Simulation summary

| Formula | Space group | System | Functional | Calculated lowest direct bandgap [eV] |
|---|---|---|---|---|
| Ca₂SSb₂Sr₂ | I4/mmm | cell parameters taken from Sr₂Ca₂Bi₂S | DD-RSH-CAM | 1.874 |
| GeK₂MgSe₄ | I4̄2m | - | RS-DDH | 3.482 |
| BeTe₂Zn | P3m1 | - | hybrid DFT (HSE06) | 2.776 |